Formula; Space group; Case; Method; Remark; Result
ScRuAl5; P4/mmm; gold-for-ruthenium substitution (Au_Ru), 1 in 4; LDA; -; density of states N(E) averaged over approximately EF ± 0.4 eV 0.337 states/eV per atom
Hf3Zr4N7; C2/m; neutral hafnium vacancy (V_Hf) (site 2 of 2), 42-atom cell; r2SCAN; -; density of states N(E) averaged over approximately EF ± 0.4 eV 0.280 states/eV per atom
Ca8Ga2Si; C2/m; -; BEEF-vdW; -; density of states N(E) averaged over approximately EF ± 0.4 eV 0.614 states/eV per atom
Y3Ge4; Cmcm; -; PBEsol; -; density of states N(E) averaged over approximately EF ± 0.4 eV 0.344 states/eV per atom
FeSi-type TcSi; -; lead-for-silicon substitution (Pb_Si), 1 in 16; HSE06; -; density of states N(E) averaged over approximately EF ± 0.4 eV 0.481 states/eV per atom
In4GaAlSb6; C2; -; r²SCAN+SOC; -; density of states N(E) averaged over approximately EF ± 0.4 eV 0.378 states/eV per atom
ZrTa2Si2; P4/mbm; tungsten-for-zirconium substitution (W_Zr), 1 in 6; r²SCAN+SOC; -; density of states N(E) averaged over approximately EF ± 0.4 eV 0.386 states/eV per atom
Co2HfSi2; I4/mmm; lanthanum-for-hafnium substitution (La_Hf), 1 in 5; r²SCAN+rVV10+SOC; -; density of states N(E) averaged over approximately EF ± 0.4 eV 0.504 states/eV per atom
Ti2CuSn; P4/mmm; palladium-for-copper substitution (Pd_Cu), 1 in 8; r²SCAN+SOC; -; density of states N(E) averaged over approximately EF ± 0.4 eV 0.976 states/eV per atom
SrPt3Al2; P6/mmm; -; PBEsol; -; density of states N(E) averaged over approximately EF ± 0.4 eV 0.306 states/eV per atom
Mn5Co6Ge; Immm; neutral manganese vacancy (V_Mn) (site 1 of 3), 24-atom cell; PBEsol; -; "density of states N(E) averaged over approximately EF ± 0.4 eV 0.884 states/eV per atom; spin polarization around the Fermi energy 54.12 %; total spin moment per cell 35.29 μB; maximum site-projected spin moment 2.696 μB"
Ca2ZrPd9; P4/mmm; -; optB88-vdW; -; density of states N(E) averaged over approximately EF ± 0.4 eV 0.672 states/eV per atom
V2MoAu; P4/mmm; -; r²SCAN+D3(BJ)-ATM; -; density of states N(E) averaged over approximately EF ± 0.4 eV 1.037 states/eV per atom
Ti3V3C5N; P4/mmm; -; r²SCAN+D3(BJ)-ATM; doubtful: the cells may be in different spin or electronic states, so their differences needn't come from the stated change; "density of states N(E) averaged over approximately EF ± 0.4 eV 0.448 states/eV per atom; spin polarization around the Fermi energy 13.78 %; maximum site-projected spin moment 0.661 μB"
CaLa2In; P4/mmm; neutral La-on-In antisite, 32-atom cell; HSE06; -; density of states N(E) averaged over approximately EF ± 0.4 eV 0.857 states/eV per atom
Pt2CuAgBi4; P2/m; -; PBEsol; -; "density of states N(E) averaged over approximately EF ± 0.4 eV 0.398 states/eV per atom; ΔE_mix vs. P-3m1 PtAgBi2 and P-3m1 PtCuBi2 13.30 meV/atom"